First-principles data

| Compound | Space group | Functional | Result |
|---|---|---|---|
| cubic CoMn | Pm-3m, No. 221 | DFT-PBE | mass per unit volume 8.14 g/cm³; signed distance to the hull of all other phases (positive above) 11 meV/atom; cohesive energy (E_coh) 4.47 eV/atom; N(E_F) 0.82 per eV per atom |
| tetragonal CdLi2O4Si | P-42m, No. 111 | DFT (r2SCAN) | mass per unit volume 4.05 g/cm³; signed distance to the hull of all other phases (positive above) 76 meV/atom; cohesive energy (E_coh) 4.85 eV/atom |
| monoclinic Cl3Cu3Hg2S2 | C2/m, No. 12 | r²SCAN+rVV10 | mass per unit volume 5.99 g/cm³; signed distance to the hull of all other phases (positive above) 22 meV/atom; cohesive energy (E_coh) 2.92 eV/atom |
| rhombohedral Cl6MnNaRb3 | R-3m, No. 166 | r²SCAN+U+rVV10 | mass per unit volume 2.67 g/cm³; signed distance to the hull of all other phases (positive above) 60 meV/atom |